Calculated properties

Crystal	Symmetry	Functional	Result
CaBaSb	P4/nmm	r2SCAN+rVV10	net magnetic moment μ 0.33 μB per atom
Pt12NbSc3	P4/mmm	r²SCAN	Sc 3d electron count per atom (filled states) 1.8; band center ε_3d − EF of occupied Sc states -3.20 eV; Nb 4d electron count per atom (filled states) 4.0; band center ε_4d − EF of occupied Nb states -4.00 eV; Pt 5d electron count per atom (filled states) 8.9; band center ε_5d − EF of occupied Pt states -3.56 eV
ordered WTe1.5Se0.5	Pm	HSE	calculated band gap in the presence of spin-orbit coupling 0.00 eV
PbCs	I41/acd	r²SCAN	calculated lowest direct bandgap including spin-orbit interaction 0.65 eV